Computed values

r²SCAN predicts that KLu2NbO6 in C2/m has a first-shell ⟨d⟩ at the Lu site of 2.336 Å.